Cu2GaAlTe4 (I-4)
functional: HSE06
complexity factor of the holes in HSE06: 1.1
hole mass in HSE06, in the lightest direction: 0.38 mₑ
hole mass in HSE06, in the heaviest direction: 0.50 mₑ
least vertical distance from the holes' band to the next, near its edge, in HSE06: 0.00 eV
assured complexity factor of the holes in HSE06: 1.1
assured density-of-states mass of the holes in HSE06: 0.47 mₑ

P2 Pb2 Se6 (#14)
functional: HSE06
complexity factor of the holes in HSE06: 4.8
hole mass in HSE06, in the lightest direction: 1.19 mₑ
hole mass in HSE06, in the heaviest direction: 2.67 mₑ
least vertical distance from the holes' band to the next, near its edge, in HSE06: 0.03 eV
assured complexity factor of the holes in HSE06: 2.9
assured density-of-states mass of the holes in HSE06: 3.53 mₑ